orthorhombic SRO(010) on cubic zinc sulfide (100) by r2SCAN+rVV10 → shortest film–substrate distance 1.91 angstrom, interface dipole barrier 0.765 eV
rhombohedral diyttrium carbide (0001) on orthorhombic ditungsten carbide (101) by r2SCAN+rVV10 → work of separation W_sep 3.35 J/m2, shortest film–substrate distance 2.54 angstrom, contact potential difference Φ(Y2C) − Φ(W2C) -0.411 eV
Fm-3m Al(111) on Fm-3m CdO(100) by r2SCAN+rVV10 (remark: this method failed a lab check: work of separation) → work of separation W_sep 1.63 J/m2
copper(100)/zirconium disulfide monolayer contact by r2SCAN+rVV10 → ideal work of separation (unrelaxed) 1.22 J/m2, out-of-plane spacing between the 2D layer and the electrode 2.13 angstrom, contact work function 4.68 eV, vacuum level shift on adding the 2D layer 0.572 eV
P63mc AlN(11-20) on Fd-3m Si(110) by r2SCAN+rVV10 with HSE06 band edges → valence-band offset (AlN minus Si) -2.83 eV, conduction-band offset (AlN minus Si) 1.70 eV [measured: the interface of Si with AlN: valence band offset = 2.8 eV (in size, film, XPS), conduction band offset = 2.3 eV (AlN's edge is the higher, film, evaluated from XPS band alignment)]
cubic gold(100) on cubic vanadium(100), fit 2 by r2SCAN+rVV10 → work of separation W_sep 4.67 J/m2, shortest film–substrate distance 2.72 angstrom, contact potential difference Φ(Au) − Φ(V) 1.22 eV
Fm-3m NaCl(100) on Im-3 IrP3(100) by r2SCAN+rVV10 → work of separation W_sep 0.244 J/m2, shortest film–substrate distance 3.05 angstrom, interface dipole barrier -0.131 eV
orthorhombic Bi2Ga4O9 (#55) by DFT (r2SCAN) → E_form -1.84 eV/atom
tetragonal Ni4Hg2ZnAl2 (#139) by DFT (r2SCAN) → E_form -0.28 eV/atom
cubic copper(110) on triclinic In4Sn3O12(001) by r2SCAN+rVV10 → shortest film–substrate distance 1.93 angstrom, interface dipole barrier -0.900 eV
P63/mmc Tm(10-10) on Pm-3m ScF3(100) by r2SCAN+rVV10 (remark: this method failed a lab check: work of separation) → work of separation W_sep 1.27 J/m2
cubic tantalum(110) on monoclinic Pd5B2(100) by r2SCAN+rVV10 → work of separation W_sep 4.44 J/m2, shortest film–substrate distance 2.36 angstrom, contact potential difference Φ(Ta) − Φ(Pd5B2) 0.142 eV
cubic calcium fluoride (111) on monoclinic PbTi3O7(001) by r2SCAN+rVV10 → work of separation W_sep 1.11 J/m2, shortest film–substrate distance 2.03 angstrom, interface dipole barrier -0.901 eV
tantalum disulfide/gallium selenide monolayer contact by r2SCAN+rVV10 with HSE06 band edges (remark: this method failed a lab check: a barrier's change between two contacts, against spectra) → n-type Schottky barrier 2.43 eV, p-type Schottky barrier 0.560 eV
interface of gallium arsenide with ZnSe1−xTex (x = 0.625), strained to In0.3125Ga0.6875As (110) by HSE06 with spin–orbit coupling → valence-band offset (GaAs minus ZnSe0.375Te0.625) 0.235 eV, calculated energy gap of GaAs 0.852 eV, calculated energy gap of ZnSe0.375Te0.625 1.84 eV
Ho on CdSe(0001) by r2SCAN with HSE06 band edges (remark: this method failed a lab check: a barrier's change between two contacts on one III–V crystal; this method failed a lab check: a barrier's change between two nitrides or other such compounds on Si or Ge; 4f levels left out) → n-type Schottky barrier -0.647 eV, p-type Schottky barrier 2.06 eV
cubic platinum(111) on hexagonal hafnium(0001) by r2SCAN+rVV10 → work of separation W_sep 6.08 J/m2, shortest film–substrate distance 2.53 angstrom, contact potential difference Φ(Pt) − Φ(Hf) 1.26 eV
Cmcm TiSi2(010) on F-43m BN(100), fit 2 by r2SCAN+rVV10 with HSE06 band edges (remark: this method failed a lab check: a barrier's change between two metals on one substrate) → n-type Schottky barrier 4.09 eV, p-type Schottky barrier 1.71 eV
monoclinic Ga2Ti2O7 (#12), compare: mixture by BEEF-vdW against the same mixture relaxed again → BEEF-vdW decomposition energy ΔEd (compound minus competing-phase mixture) 29 meV atom⁻¹
hexagonal Ti3InB4 (#187) by BEEF-vdW → mean atomic volume 11.3 Å^3/atom
cubic barium stannate (100) on an orthorhombic bismuth indate (110) substrate by r2SCAN+rVV10 with HSE06 band edges → valence-band offset (BaSnO3 minus BiInO3) -1.22 eV, conduction-band offset (BaSnO3 minus BiInO3) -2.47 eV
cubic lithium iodide (110) on tetragonal zinc tin arsenide (110), fit 2 by r2SCAN+rVV10 → work of separation W_sep 0.598 J/m2, shortest film–substrate distance 2.82 angstrom, interface dipole barrier -0.414 eV
Fm-3m CdF2(111) on R-3m KLuS2(0001) by r2SCAN+rVV10 with HSE06 band edges → valence-band offset (CdF2 minus KLuS2) -4.78 eV, conduction-band offset (CdF2 minus KLuS2) -2.83 eV
interface of β-Ga2O3 with β-(AlxGa1−x)2O3 (x = 0.75), strained to β-Al0.5Ga1.5O3 (010) by a dielectric-dependent hybrid with spin–orbit coupling (remark: this method failed a lab check: barrier for holes) → valence-band offset (β-Ga2O3 minus β-Al1.5Ga0.5O3) 0.135 eV
hexagonal vanadium phosphide (10-10) on orthorhombic ruthenium diboride (100) by r2SCAN+rVV10 → work of separation W_sep 2.69 J/m2, shortest film–substrate distance 1.97 angstrom, contact potential difference Φ(VP) − Φ(RuB2) -0.165 eV
rhombohedral Ca4Bi2O9 (#167) by DFT (r2SCAN) → D_calc 5.17 g cm⁻³, energy relative to competing phases 68 meV atom⁻¹, atomisation energy per atom 4.76 eV/atom
P63/m Nb3Te4(11-20) on Pnma BaSi2O5(100) by r2SCAN+rVV10 with HSE06 band edges (remark: this method failed a lab check: a barrier's change between two metals on one substrate) → n-type Schottky barrier 4.81 eV, p-type Schottky barrier 1.87 eV
orthorhombic lanthanum indate (110) on a monoclinic AlGa3N4(010) [wurtzite (11-20)] substrate by r2SCAN+rVV10 with HSE06 band edges → valence-band offset (LaInO3 minus AlGa3N4) -0.670 eV, conduction-band offset (LaInO3 minus AlGa3N4) -0.0527 eV
cubic nickel(111)/trigonal lanthanum oxide (0001) Schottky contact by r2SCAN+rVV10 with HSE06 band edges (remark: this method failed a lab check: a barrier's change between two metals on one substrate) → n-type Schottky barrier 1.52 eV, p-type Schottky barrier 3.75 eV
tetragonal ordered ZnTe0.25S0.75 (#121) by DD-r2SCANH with spin-orbit coupling → calculated energy gap 2.99 eV
trigonal calcium iodide (0001) on a trigonal CaMg2Sb2(0001) substrate by r2SCAN+rVV10 with HSE06 band edges → valence-band offset (CaI2 minus CaMg2Sb2) -3.89 eV, conduction-band offset (CaI2 minus CaMg2Sb2) -0.784 eV
hafnium nitride (100)/germanium monosulfide monolayer contact by r2SCAN+rVV10 (remark: the sheet didn't stay whole) → ideal work of separation (unrelaxed) 1.97 J/m2, out-of-plane spacing between the 2D layer and the electrode 2.79 angstrom, contact work function 2.28 eV, vacuum level shift on adding the 2D layer 1.61 eV